{"compound": "SrMgAuAg", "space_group": "R3m, #160", "method": "PBEsol", "volume [Å³/atom]": 24.6}
{"compound": "Sr2HfZrSb4", "space_group": "P2/m, #10", "method": "PBEsol", "volume [Å³/atom]": 29.0}
{"compound": "SrPdIn3Ga", "space_group": "Cm, #8", "method": "PET-OMat-S (machine-learned potential)", "volume [Å³/atom]": 24.2}
{"compound": "Ti4InSn", "space_group": "P-6m2", "method": "PBEsol", "volume [Å³/atom]": 17.7}
{"compound": "LaCdGa2Al4", "space_group": "P4/mmm", "method": "PET-OMAD-S (machine-learned potential)", "volume [Å³/atom]": 20.2}
{"compound": "Ti2Se3", "space_group": "P2_1/m, #11", "method": "r²SCAN+D3(BJ)", "volume [Å³/atom]": 20.0}
{"compound": "Mg2Cd4Te3Se3", "space_group": "P1, #1", "method": "PBEsol", "volume [Å³/atom]": 30.6}
{"compound": "TiCoGe2", "space_group": "P4/nmm, #129", "method": "PBEsol", "volume [Å³/atom]": 14.0}
{"compound": "V3CrMoAl", "space_group": "I4/mmm, #139", "method": "PBEsol", "volume [Å³/atom]": 13.4}
{"compound": "Ba5Zn3Cd3", "space_group": "P-6m2, #187", "method": "PBEsol", "volume [Å³/atom]": 31.8}
{"compound": "Ta2IrNiSi4", "space_group": "Pm", "method": "PBEsol", "volume [Å³/atom]": 14.2}
{"compound": "ScRuIn", "space_group": "I4mm, #107", "method": "r²SCAN", "volume [Å³/atom]": 18.1}
{"compound": "La6AgAu3", "space_group": "Amm2, #38", "method": "BEEF-vdW", "volume [Å³/atom]": 29.9}
{"compound": "Mn2FeAl", "space_group": "Fm-3m, #225", "method": "r²SCAN", "remark": "not the ground state", "volume [Å³/atom]": 12.8}
{"compound": "Zr2CoNiPd2Ge3", "space_group": "Amm2, #38", "method": "HSE12s", "volume [Å³/atom]": 15.4}
{"compound": "Ta2Pt2SiGe", "space_group": "Pm", "method": "r²SCAN", "volume [Å³/atom]": 15.8}